DFT results

## (21-31) twin in hcp Ru doped with Mn at the boundary, one solute atom per 0.93 nm²
DFT-r2SCAN results
remark: not checked against measurements; the host has moments that may be an artifact
solute segregation energy at the fracture surface, lowest-energy site of both surfaces, relative to a substitutional site in bulk Ru (negative means attraction to the surface): -1.24 eV

## gas-phase dissociative electron attachment e⁻ + Hf(OMe)4(thf) → Hf(OMe)3(thf) + OCH3⁻, thf: tetrahydrofuran
r²SCAN-D4//ωB97X-D3(BJ) results
remark: not checked against measurements
0 K thermochemical threshold energy: 3.46 eV

## near-interface V_N–H defect in the Al2O3/GaN(0001) stack, 1.5 Å into the GaN from interface 1, the Ga face, (0001), of GaN against Al2O3
DFT-HSE06 results
remark: one site in one model; includes a wider rearrangement of the stack; its depth differs with its charge; not checked against measurements
dissociation energy for release of a free H atom, defect charge q = 0 in both initial and final states: 2.53 eV
dissociation energy for release of a free H atom, defect charge q = -1 in both initial and final states: 1.76 eV
dissociation energy for release of a free H atom, defect charge q = -2 in both initial and final states: 2.45 eV

## gas-phase dissociative electron attachment e⁻ + Ti(MeCp)H3 → TiH3⁻ + MeCp
PBE0-D3(BJ)//ωB97X-D3(BJ) results
remark: not checked against measurements
0 K thermochemical threshold energy: 2.67 eV

## Zn2SnO4 (P4122) with a 3.12% Hf fraction on the Zn sublattice (7.7×10²⁰ cm⁻³), periodic array of neutral dopants, site beside 6 O, at the undoped r2SCAN lattice, no spin-orbit coupling
LAK on r²SCAN geometries results
remark: not checked against measurements
Fermi energy above the conduction band edge for jellium doping of the pure host to the same electron density: 1.366 eV

## Zr(MeCp)2(CH3) adsorbed on Si-terminated ZrSi2(021) (axes c < a < b)
optB88-vdW//rev-vdW-DF2 results
remark: the same calculation in rev-vdW-DF2 missed its lab check
formation energy, ΔE_form, using solid Zr, CH4 gas and H2 gas as references: 9.54 eV

## MgAl2O4 spinel (Fd-3m, #227), Al-site Ce (Ce_Al)
DD-RSH-CAM results
remark: not checked against measurements
luminescence band width at 300 K for capture of a hole by the defect with charge 0: 0.83 eV

## H-terminated Si(100)-(2×1) (one H per dimer atom) after addition of 5.1 HCl per nm², recoil ejection of Cl from the surface, kick along the outward normal to the Cl atom, which has 1 Cl-Si bond to the surface and is outermost, 1.18 nm² cell at 0 K
r²SCAN molecular dynamics results
remark: not checked against measurements
residual outward E_trans of escaped Cl3Si (est., E_recoil = 4.585 eV): 0.01 eV
residual outward E_trans of escaped Cl3Si (est., E_recoil = 4.787 eV): 0.19 eV
residual outward E_trans of escaped Cl3Si (est., E_recoil = 5.218 eV): 0.44 eV
residual outward E_trans of escaped Cl3Si (est., E_recoil = 6.199 eV): 0.63 eV

## amorphous Ga-Zn-O with Ga:Zn = 1:5, Zn atom (bonded to 3 O at 1.80 to 2.03 Å), defect-free, quenched sample 3
LAK on r²SCAN geometries results
remark: such values missed their lab check; a learned potential made the glass; the sign means little, as η is near 1
⁶⁷Zn C_Q: 47.5 MHz

## AlH(CH3)2I* → Al(CH3)2I* + H* step on the (101) face of Al/Cu-terminated θ-CuAl2
harmonic transition-state theory on optB88-vdW//rev-vdW-DF2 results
remark: the same calculation in rev-vdW-DF2 missed its lab check on barriers; a bond is so stretched that an adsorbate may be little more than its pieces; the barrier may be far too high, as the path may not begin at the reactant's lowest pose; the path may not begin at the reactant's pose; no saddle was found on the path
base-10 logarithm of the forward reaction rate constant in s⁻¹ at 200 °C: 10.1
base-10 logarithm of the forward reaction rate constant in s⁻¹ at 300 °C: 10.8
base-10 logarithm of the forward reaction rate constant in s⁻¹ at 400 °C: 11.2

## aqueous-phase Si–O bond scission in the SiO2 model cluster Si(OSiH3)3-OH by H2O with the assistance of ethylenediamine (EDA), 3 further explicit waters, etchant at 1 mol/L, associative path
LC-ωPBE-D3(BJ)/SMD//B3LYP-D4 results
remark: this method missed its lab check; the change with temperature is unreliable
common logarithm of the transition-state theory (TST) rate per bond per second in 1 molar etchant at 80 °C: 3.7

## bixbyite In2O3 (Ia-3, #206), N–Sn defect pair (N_O–Sn_In), charge +1, spin 1/2, on the In site with 6 O at a mean 2.18 Å, about C1 symmetry, nucleus: In with 5 O at 2.13 to 2.33 Å and 1 N at 2.22 Å, 2.22 Å from the atom with the most spin
DD-PBE0 on HSE06 geometries results
remark: the sign means little, as η is near 1
CQ(¹¹⁵In): -77.3 MHz

## monoclinic HfO2 (P21/c), Sr on Hf's site next to W on Hf's site, charge 0, atom: W with 7 O at 1.83 to 2.25 Å, part of the defect
HSE06 ΔSCF on r²SCAN geometries results
remark: such values missed their lab check, which had only other elements
W 4f core-level binding energy shift relative to substitutional W on the Hf site in charge state +2: -0.59 eV

## 4H-SiC, S–vacancy defect pair (S_C–V_Si), 4H polytype, charge +1, spin 3/2, on the hexagonal site of Si and the quasi-cubic site of C, about Cs symmetry
r²SCAN on HSE06 geometries results
remark: a state with opposed spins is lower; the ground state is unsure
sum of C atomic spin populations: 2.75 electrons
sum of S atomic spin populations: 0.10 electrons
sum of Si atomic spin populations: 0.15 electrons

## SiO2/4H-SiC(11-20) interface with one nearby Si atom replaced by C, 2.0 Å into the amorphous SiO2 from interface 2, at a site bonded to 1 C + 3 O
DFT-HSE06 results
remark: one site in one model; one charge is only metastable; not converged with the cell's size; this method missed its lab check; includes rebonding
1D configuration coordinate offset ΔQ, charge states 0/-2: 10.2 amu^½ Å

## wurtzite-type ZnO containing Zr at 2.08% of cation sites and charge-balancing cation vacancies at 2.08% of cation sites, stress-free, one quasi-random Zn46ZrO48 cell
DFT-HSE06 results
remark: not checked against measurements
open-circuit longitudinal sound velocity along the c axis: 6.07 km/s